First-principles data

According to PET-MAD-S 1.6 (machine-learned potential), Hf$_{2}$MoC$_{2}$N in Imm2, orthorhombic has an E$_{form}$ of -1.01 eV atom⁻¹.
At the DFT-r2SCAN level, Co$_{6}$Ge$_{5}$Al in Cmmm, orthorhombic shows an E$_{form}$ of -0.03 eV atom⁻¹.
According to DFT-HSE06, Sn$_{2}$Se$_{3}$Te in R3m, rhombohedral (remark: doubtful: it includes the strain energy of another functional's geometry) has an E$_{form}$ of 0.00 eV atom⁻¹.
At the PET-MAD-S 1.6 (machine-learned potential) level, IrPb$_{2}$ intermetallic in Fm$\bar{3}$m, cubic shows an E$_{form}$ of 0.05 eV atom⁻¹.